Calculations on a (10-10) thin film of SrLa₂Cu₆ (~13 Å thick ({11-20} of the parent hexagonal lattice), outermost Cu replaced by Ag) with DFT-PBEsol yield an average nearest-neighbor distance ⟨d_NN⟩ of 2.698 angstrom, a distance between the outermost atomic planes of 11.19 angstrom and a first-neighbor distance from a substitutional site to the film's host atoms of 2.686 angstrom.
With DFT (LDA), we obtain for neutral antisite sulfur on the tin sublattice (S_Sn) in Nb₃SnS₆ (P6₃22) (40-atom cell, μ_i = μ_i(pure element)) (remark: doubtful: it includes the strain energy of another functional's geometry) a formation energy E_f of 2.16 eV.
With SOGGA, we obtain for the (1 0 1) surface of Au₂Sn (I4/mmm) (6.8-Å-thick slab) a density of states within about 0.2 eV of the Fermi energy of 0.356 states/eV per atom.
With SevenNet-0 (machine-learned potential), we obtain for Al₄SnSiTe₂ (I-4) an E_f of -0.14 eV/atom.
With PBEsol+DMFT, we obtain for ScCoPdAl (F-43m) a largest paramagnetic-state d-shell local moment at long times of 0.500 Bohr magnetons, a maximum instantaneous local moment of a d shell of 1.466 Bohr magnetons and a mass enhancement m*/m of 1.599.
With BLYP, we obtain for Sb substituting for Ge (site 6 of 8) in SnGe2 (Cm) (1 in 24) (remark: doubtful: it includes the strain energy of another functional's geometry) an energy of substitution of 0.28 eV.
With DFT-HSE06, we obtain for Nb₂VAu (P4/mmm) a density of states within about 0.2 eV of the Fermi energy of 0.686 states/eV per atom and an average band velocity magnitude at E_F of 4.676 10⁵ m/s.
Calculations on the (1 1 0) surface of Ti₄RuFe₃ (P4/mmm) (10.4-Å-thick slab) with r2SCAN+rVV10 yield a work function φ of 4.66 eV.